When the (001) surface of MgHg2CdS4 [I-42m] (ending in half a plane of Hg over 2 S) is calculated with r2SCAN+rVV10, the outward relaxation of surface Hg atoms relative to the slab center is -1.21 angstrom.